According to r2SCAN+rVV10, In2O4Pb [Pnma, No. 62] has an enthalpy of formation of -1.69 eV per atom. According to r²SCAN, BaSc2Te4 [Cmcm, No. 63] has an enthalpy of formation of -1.61 eV per atom. According to r2SCAN+rVV10, As3CuLi2Sr3 [Cmcm, No. 63] has an enthalpy of formation of -1.11 eV per atom. According to r²SCAN, scheelite-type AsLuO4 has an enthalpy of formation of -2.57 eV per atom. According to GGA-PBEsol, ZrSi2-type HfSi2 has an enthalpy of formation of -0.66 eV per atom. At the r2SCAN+rVV10 level, PaOI3 [C2/m] shows an enthalpy of formation of -1.90 eV per atom. At the r2SCAN+rVV10 level, F2O4SSn [P2_1/c, No. 14] shows an enthalpy of formation of -1.85 eV per atom. At the HSE06+D3 level, CdFHO [P-3m1, No. 164] shows an enthalpy of formation of -1.50 eV per atom. At the HSE06+D3 level, F2LuMg2O4Y [R3m, No. 160] shows an enthalpy of formation of -3.49 eV per atom. According to r2SCAN+rVV10, BaSe4Ta2 [Pbcm, No. 57] has an enthalpy of formation of -1.31 eV per atom. At the r²SCAN level, C6MoSb2Ti8 [Cm, No. 8] shows an enthalpy of formation of -0.80 eV per atom. According to r2SCAN+rVV10, AlPSeZn [R3m, No. 160] has an enthalpy of formation of -0.77 eV per atom. At the r²SCAN level, tetradymite-type Sb2SeTe2 shows an enthalpy of formation of -0.19 eV per atom. At the GGA-PBEsol level, Pt4CdTlB2 [I-42m] shows an enthalpy of formation of -0.17 eV per atom. According to r2SCAN+D4, GaSiTe [P-3m1, No. 164] has an enthalpy of formation of -0.26 eV per atom. At the r2SCAN+rVV10 level, vacancy-ordered double perovskite Cs2HfI6 shows an enthalpy of formation of -1.46 eV per atom. At the r²SCAN level, Ba4Li2O12Si4Te [I-42m, No. 121] shows an enthalpy of formation of -2.98 eV per atom. According to r2SCAN+U, CoO12Rb2Te2W [C2/m, No. 12] has an enthalpy of formation of -1.56 eV per atom. At the r2SCAN+U level, SnV9O25 [P-1] shows an enthalpy of formation of -2.18 eV per atom. According to r²SCAN, NSSc2 [P6_3/mmc, No. 194] has an enthalpy of formation of -2.12 eV per atom. At the HSE level, Ag2S4W [I-42m, No. 121] shows an enthalpy of formation of -0.36 eV per atom. According to DFT-LDA, CsHf2SeTe3 [P2_1/m, No. 11] has an enthalpy of formation of -1.02 eV per atom. At the r²SCAN level, Ir2AlSi [P4/mmm] shows an enthalpy of formation of -0.72 eV per atom. According to optB86b-vdW, LaGeBi2 [Pmma] has an enthalpy of formation of -0.46 eV per atom. At the r²SCAN level, Dy9F11H4O15Pr6 [Cm, No. 8] shows an enthalpy of formation of -3.69 eV per atom. At the r²SCAN level, CaMgO6Pb2 [Pmn2_1, No. 31] shows an enthalpy of formation of -1.79 eV per atom. According to r²SCAN, In3O2Y7 [I4/mmm, No. 139] has an enthalpy of formation of -1.41 eV per atom. At the r²SCAN level, LiPt5Cu3 [P-31m] shows an enthalpy of formation of -0.29 eV per atom. According to r2SCAN+rVV10, Cs2Te2Zn [Pccm, No. 49] has an enthalpy of formation of -1.07 eV per atom. According to r2SCAN+rVV10, Ca4Mg2OsO4 [I4/mmm] has an enthalpy of formation of -2.28 eV per atom. According to r2SCANh, Be7Cu15NaSi8Te32Zn [P1, No. 1] has an enthalpy of formation of -0.25 eV per atom. According to r²SCAN, CsF12H12N3Sn4 [R3, No. 146] has an enthalpy of formation of -1.62 eV per atom.